{"compound": "Sc₂In₂YN₅", "space_group": "No. 166", "method": "PET-OMAD-S (machine-learned potential)", "bulk modulus [GPa]": 178}
{"compound": "Ta₄V₄AlSn₃", "space_group": "No. 10", "method": "MACE-MPA-0 (machine-learned potential)", "bulk modulus [GPa]": 143}
{"compound": "MgSc₂SeSTe₂", "space_group": "No. 1", "method": "DFT (PBEsol)", "bulk modulus [GPa]": 20}
{"compound": "Cs3KLi4O4", "space_group": "P1", "method": "DFT (PBEsol)", "bulk modulus [GPa]": 16}